Simulation summary

Formula & Case & Theory & HSE06 site-to-site O 1s BE range (max − min) [eV] \\
\hline
schafarzikite-type ZnSb$_{2}$O$_{4}$ & element: O & HSE06, with a core hole & 0.82 \\